r²SCAN run on Pu3Tl5O12 (P-62m) finished: volume = 18.4 Å³ per atom
r²SCAN+rVV10 run on Sn4PSe3 (P2/c) finished: plasma frequency = 4.21 eV, rms Fermi velocity = 7.38 ×10⁵ m/s, resistivity times mean free path = 21.7 ×10⁻¹⁶ Ω m², lowest plasma frequency = 4.03 eV, highest plasma frequency = 4.35 eV, resistivity times mean free path along best axis = 20.5 ×10⁻¹⁶ Ω m²
r²SCAN+rVV10 run on CdBiRbTe3 (P2_1/m) finished: volume = 37.6 Å³ per atom
HSE06 run on Np3Ba2Se8 (C2/m) finished: computed band gap = 1.91 eV
r²SCAN+rVV10 run on ErCeK2Se4 (P2/m) finished: net moment without the 4f moments of Er = 1 μB per formula unit, magnetisation without the 4f moments of Er = 0.049 T
r²SCAN+rVV10 run on Sn3Ag2Se8 (C2/m) finished: plasma frequency = 1.51 eV, rms Fermi velocity = 2.76 ×10⁵ m/s, resistivity times mean free path = 61.6 ×10⁻¹⁶ Ω m², lowest plasma frequency = 0.47 eV, highest plasma frequency = 1.96 eV, resistivity times mean free path along best axis = 37.6 ×10⁻¹⁶ Ω m²
r²SCAN run on Co7Mg4P6 (Im-3m) finished: states at the Fermi level per eV per atom of its element (Co 3d) = 0.53, states at the Fermi level per eV per atom of its element (P 3p) = 0.14
r²SCAN run on Y2Zn7Al (P-4m2) finished: absorption of a small sphere in water (400 to 700 nm) = 20 μm²/μm³, absorption of a small sphere in water (700 to 1350 nm) = 5.4 μm²/μm³
r²SCAN+rVV10 shifted to the HSE06 gap run on BiBa5SbO2 (P4/mmm) finished: refractive index at 589 nm (across c) = 2.97, refractive index at 589 nm (along c) = 3.06
r²SCAN run on Re2AgKO8 (C2/m) finished: electrons per atom (filled shells, K 3p) = 6.0, band centre from the valence band top (filled shells, K 3p) = -11.80 eV, electrons per atom (filled shells, Ag 4d) = 9.9, band centre from the valence band top (filled shells, Ag 4d) = -1.13 eV, electrons per atom (filled shells, Re 5d) = 3.9, band centre from the valence band top (filled shells, Re 5d) = -5.40 eV
r²SCAN run on CuCo2MnN (P4/mmm) finished: reflectance (450 nm) = 49 %, reflectance (550 nm) = 47 %, reflectance (633 nm) = 50 %, reflectance (650 nm) = 51 %
r²SCAN run on Ni3Cu (Imm2) finished: absorption of a small sphere in water (400 to 700 nm) = 17 μm²/μm³, absorption of a small sphere in water (700 to 1350 nm) = 3.5 μm²/μm³
r²SCAN run on Ru2KCs3O8 (P-3m1) finished: quadrupole coupling size (Ru) = 13.6 MHz, highest NQR line (Ru) = 4.08 MHz
r²SCAN+rVV10 shifted to the HSE06 gap run on Sc2ErCs3Te6 (C2/m) finished: refractive index at 589 nm (perpendicular to the ab plane) = 2.74, refractive index at 589 nm (along b) = 3.11, refractive index at 589 nm (along a) = 3.11
r²SCAN run on SnGaMgY (Pmmm) finished: permittivity at 633 nm (ε1) = -10, permittivity at 633 nm (ε2) = 24
r²SCAN+rVV10 run on HgAl2Se3 (C2/m) finished: energy above hull = 106 meV/atom, cohesive energy = 3.45 eV/atom, density = 5.10 g/cm³, formation energy with spin-orbit coupling = -0.717 eV/atom
r²SCAN run on NpBiCeN2 (I4mm) finished: states at the Fermi level per eV per atom of its element (N 2p) = 0.050
r²SCAN+U run on LiFe(SeO4)Cl (P21/m) finished: mean Bader basin volume (Li) = 3.3 Å³, mean Bader basin volume (Fe) = 10.1 Å³, mean Bader basin volume (Se) = 8.1 Å³, mean Bader basin volume (Cl) = 28.8 Å³, mean Bader basin volume (O) = 15.9 Å³
r²SCAN+rVV10 run on C12H10CuN4O11 (P-1) finished: mean Bader charge (Cu) = 1.20 e, mean Bader charge (C) = 0.47 e, mean Bader charge (O) = -0.86 e, mean Bader charge (N) = -0.21 e, mean Bader charge (H) = 0.35 e
r²SCAN run on PdIrNb2 (P4/mmm) finished: absorption of a small sphere in water (400 to 700 nm) = 11 μm²/μm³, absorption of a small sphere in water (700 to 1350 nm) = 4.4 μm²/μm³
r²SCAN run on Tc2HgPbO8 (R-3m) finished: energy above hull = 83 meV/atom, cohesive energy = 4.53 eV/atom, density = 5.19 g/cm³, formation energy with spin-orbit coupling = -1.280 eV/atom
r²SCAN+rVV10 run on KLiGa2Br8 (R-3) finished: mean electron effective mass = 0.51 electron masses
r²SCAN+rVV10 run on C10H12N2O5 (P2_1) finished: volume = 8.0 Å³ per atom
r²SCAN run on Ga2PdRuLi4 (P-4m2) finished: volume = 13.5 Å³ per atom
r²SCAN run on RuRh2 (C2/m) finished: nearest neighbours (Rh–Rh) = 2.61 Å, nearest neighbours (Ru–Ru) = 2.62 Å
r²SCAN run on Ti4Ag3LaO12 (Im-3) finished: magnetisation = 0.10 T, spin polarisation at Fermi level = -100 %
r²SCAN run on Ga2ZnSiAs4 (I-42m) finished: mean electron effective mass = 0.15 electron masses
r²SCAN+rVV10 run on ReK2I2Br4 (C2/m) finished: volume = 33.4 Å³ per atom
r²SCAN run on GaCrIr2 (I4/mmm) finished: states at the Fermi level per eV per atom of its element (Ir 5d) = 0.27, states at the Fermi level per eV per atom of its element (Cr 3d) = 0.39, states at the Fermi level per eV per atom of its element (Ga 4s) = 0.015, states at the Fermi level per eV per atom of its element (Ga 4p) = 0.12
r²SCAN+rVV10 run on ordered In0.75Ga0.25Sb (P-43m) finished: mean Bader basin volume (In) = 27.3 Å³, mean Bader basin volume (Ga) = 21.4 Å³, mean Bader basin volume (Sb) = 40.3 Å³
r²SCAN+U run on YbMn4Cm3O12 (Pm) finished: site moments (Yb) = 0.78 μB
r²SCAN run on SrAuZn2Ga (Imm2) finished: volume = 20.8 Å³ per atom